| crystal | system | functional | unpaired electron number in the q = +3 state | unpaired electron number in the q = +2 state | unpaired electron number in the q = +1 state | unpaired electron number in the q = 0 state | unpaired electron number in the q = -1 state |
|---|---|---|---|---|---|---|---|
| tetragonal perovskite SnSrO3 | point defect N_{O}, Wyckoff position 4a (0, 0, 0.25) | r2SCAN with HSE06 band edges | 2 | 1 | 2 | 1 | 0.00 |